Computed values

1. Ti<sub>4</sub>O<sub>5</sub> (I4/m), j: 0.9, double counting: following, kelvin: 600: r2SCAN+DMFT at 600 K with J = 0.9 eV, paramagnetic paramagnet's gap by DMFT 0.0 eV, paramagnet's largest lasting local moment along one axis by DMFT 0.27 μB, largest instantaneous local moment along one axis by DMFT 1.50 μB
2. V<sub>2</sub>B<sub>2</sub>C (R-3m), double counting: fixed, kelvin: 600: r2SCAN+DMFT at 600 K with a fixed double counting, paramagnetic paramagnet's gap by DMFT 0.0 eV, mass enhancement by DMFT 1.23
3. Cr<sub>2</sub>O<sub>3</sub> (R-3c), double counting: following, kelvin: 600: r2SCAN+DMFT at 600 K, paramagnetic paramagnet's gap by DMFT 2.5 eV, paramagnet's largest lasting local moment along one axis by DMFT 2.89 μB, largest instantaneous local moment along one axis by DMFT 3.03 μB; vs observed: Cr2O3 (eskolaite, R-3c): band gap = 3.5 eV